{"compound": "Mg3CdTe4", "space_group": "P-43m", "system": "Pt-for-Cd substitution (Pt_Cd), ordered alloy", "method": "DD-RSH-CAM", "0–0 transition energy for hole capture starting from charge state -1 [eV]": 1.81, "reorganization energy for hole capture by the q = -1 defect [eV]": 0.31, "mean phonon energy ħω for hole capture at q = -1 [meV]": 23, "lower bound on the Huang–Rhys factor S for hole capture in charge state -1": 13.5, "classical nonradiative hole-trapping barrier (defect charge -1 before capture) [eV]": 1.85, "Eem (radiative h⁺ capture, initial charge -1) [eV]": 1.51}
{"compound": "Si2CN4", "space_group": "Aea2", "system": "Hf on Si's site", "method": "r²SCAN with HSE06 band edges", "remark": "may be too deep; the carriers may be the host's own; a charge may not be stable", "0–0 transition energy for hole capture starting from charge state -2 [eV]": 4.51, "reorganization energy for hole capture by the q = -2 defect [eV]": 2.51, "mean phonon energy ħω for hole capture at q = -2 [meV]": 45, "classical nonradiative hole-trapping barrier (defect charge -2 before capture) [eV]": 0.40, "300 K emission peak width (FWHM) for capture of a VBM hole by the -2 charge state [eV]": 0.95}
{"compound": "Al2SbAs", "space_group": "P-4m2", "system": "O-for-Sb substitution (O_Sb), ordered alloy", "method": "r²SCAN+rVV10 with HSE06 band edges", "remark": "this method missed its lab check on levels", "zero-phonon transition energy for electron capture by the q = +1 defect [eV]": 0.68, "E_rel (e⁻ capture at q = +1) [eV]": 0.55, "mean phonon energy Eph for capture of an electron by the +1 charge state [meV]": 16, "lower-bound Huang-Rhys factor for capture of an electron by the defect with charge +1": 33.8, "classical activation energy for non-radiative electron capture by a centre of charge +1 [eV]": 0.01}
{"compound": "GaAlSb2", "space_group": "P-4m2", "system": "interstitial C atom (C_i), ordered alloy", "method": "r²SCAN+rVV10 with HSE06 band edges", "remark": "a lower state may be missing; a charge may not be stable", "0–0 transition energy for hole capture starting from charge state -1 [eV]": 0.90}